Within HSE06, SrCaMgN6C6O6 (R3) is found to have an energy of formation of -1.23 eV/atom.
Sn₂Au₅ (#123) was studied in r²SCAN, where its energy of formation equals 0.01 eV/atom.
AgCa₂Si (#225) was studied in GGA-PBEsol, where its energy of formation equals -0.37 eV/atom.
Al₆PtRu₅ (#12) was studied in RPA@r²SCAN, where its energy of formation equals -0.77 eV/atom.